At the LAK on r²SCAN geometries level, an O atom (bonded to 1 In and 2 Ga at 1.81 to 2.16 Å) in amorphous InGaZnO_x (In/Ga/Zn molar ratio 2/1/3) (non-defective cell, melt-quench realization 4) (remark: such values missed their lab check; a learned potential made the glass) shows an oxygen-17 quadrupolar coupling C_Q of 4.21 MHz.

According to RPBE ΔSCF on r²SCAN+rVV10 geometries, an N atom (in NH2; bonded to 2 H, and to 2 Cu of the surface; one of 2 alike) of the adsorbed product of the step N2H4 → NH2* + NH2* (N2H4 dissociates at its N-N bond) on bare Cu(110) slab (areal coverage of 0.93 per square nanometer) (remark: not checked against measurements; the product may have lower forms) has a N 1s CLS (reference: N bonded to 2 H and N in N2H4 gas, adsorbate-free surface WF added) of -3.92 eV.

At the r²SCAN+rVV10 level, Sn(NMe2)4 adsorbed on Si(100)-(2×1), with one F on each dimer atom (undissociated, 0.85 molecules/nm²) (remark: at best metastable, as a reacted form is lower in r2SCAN+rVV10) shows a net charge of the adsorbed species by Bader partitioning of 0.14 e and an adsorption-induced vacuum level shift of -1.66 eV.

According to ωB97M-V//ωB97X-D3(BJ), the gas-phase silylation CuI + Si2Cl6 → Cu(SiCl3) + SiCl3I (remark: not checked against measurements) has a ΔH‡ (298 K, singlet path, vs. separated reactants) of 20.8 kJ mol⁻¹.